Q: What does r²SCAN give for In4CuSc5 in P4/mmm, No. 123?
A: The E_form is -0.49 eV atom⁻¹.

Task: estimate the r²SCAN result for Ti2Sc2C3 in C2/m, No. 12.
Answer: E_form -0.76 eV atom⁻¹

Task: estimate the r²SCAN result for Sn3GaCa4 in Pmm2, No. 25.
Answer: E_form -0.72 eV atom⁻¹

Q: What does r²SCAN give for SmMoO4Br in P-1?
A: The E_form is -2.64 eV atom⁻¹.

Task: estimate the r²SCAN+rVV10 result for PbCa2SrCl8 in P2/m, No. 10.
Answer: E_form -2.46 eV atom⁻¹

Q: What does r²SCAN+rVV10 give for Pb2CuO2BrCl in Cm?
A: The E_form is -1.15 eV atom⁻¹.

Task: estimate the r²SCAN result for TaRh6Pt2 in C2/m.
Answer: E_form -0.31 eV atom⁻¹

Q: What does r²SCAN give for Ni7VAs2 in I4/mmm, No. 139?
A: The E_form is -0.19 eV atom⁻¹.

Q: What does r²SCAN give for SnPd in P6_3/mmc, No. 194?
A: The E_form is -0.49 eV atom⁻¹.

Q: What does r²SCAN+rVV10 give for SnIn4Te7 in Pmn2_1, No. 31?
A: The E_form is -0.36 eV atom⁻¹.

Q: What does r²SCAN+rVV10 give for Mg2BaAs2 in Pnma, No. 62?
A: The E_form is -1.12 eV atom⁻¹.

Q: What does r²SCAN+rVV10 give for PSI in P2_12_12_1, No. 19?
A: The E_form is -0.14 eV atom⁻¹.

Task: estimate the r²SCAN+U result for MnBa3Sb2O9 in P-3m1, No. 164.
Answer: E_form -2.48 eV atom⁻¹

Task: estimate the r²SCAN+rVV10 result for GaY2SiI2 in P3m1, No. 156.
Answer: E_form -1.19 eV atom⁻¹

Task: estimate the r²SCAN result for Ti3ZnSr4O12 in Im-3m, No. 229.
Answer: E_form -2.99 eV atom⁻¹

Q: What does r²SCAN give for Al5Mn in I4/mcm, No. 140?
A: The E_form is -0.07 eV atom⁻¹.

Q: What does r²SCAN+rVV10 give for Cs3AsO3S in P2_1/m, No. 11?
A: The E_form is -1.75 eV atom⁻¹.

Task: estimate the r²SCAN result for Na3Ga3GeO8 in R-3m.
Answer: E_form -2.02 eV atom⁻¹

Task: estimate the r²SCAN result for Pd2LuSi in Pnma, No. 62.
Answer: E_form -0.99 eV atom⁻¹

Task: estimate the r²SCAN result for Nb8Ti in I4/mmm, No. 139.
Answer: E_form 0.02 eV atom⁻¹

Q: What does r²SCAN give for TaV2N in C2/m?
A: The E_form is -0.84 eV atom⁻¹.

Task: estimate the r²SCAN+U result for PuAcPbO6 in P-31c, No. 163.
Answer: E_form -2.45 eV atom⁻¹

Q: What does r²SCAN+rVV10 give for K4OBrCl in Cmcm, No. 63?
A: The E_form is -1.72 eV atom⁻¹.

Q: What does r²SCAN+U give for Na2SrNpF8 in I-4m2?
A: The E_form is -3.75 eV atom⁻¹.

Q: What does r²SCAN give for GaV6P in Pm-3, No. 200?
A: The E_form is -0.46 eV atom⁻¹.

Q: What does r²SCAN+U give for Sn2FeF6 in P2_1/c, No. 14?
A: The E_form is -2.42 eV atom⁻¹.

Q: What does r²SCAN give for Al2Cu7Y3 in R-3m, No. 166?
A: The E_form is -0.28 eV atom⁻¹.

Task: estimate the r²SCAN+rVV10 result for CuLaSrTeS2 in Cmcm, No. 63.
Answer: E_form -1.76 eV atom⁻¹

Task: estimate the r²SCAN result for Pt12TiY3 in P4/mmm, No. 123.
Answer: E_form -1.03 eV atom⁻¹

Q: What does r²SCAN give for V3CrMn2 in P4/mmm?
A: The E_form is -0.15 eV atom⁻¹.

Q: What does r²SCAN give for Hf4GaAlN2 in P-6m2?
A: The E_form is -1.19 eV atom⁻¹.

Task: estimate the r²SCAN result for RhPdGe2 in Pmc21.
Answer: E_form -0.51 eV atom⁻¹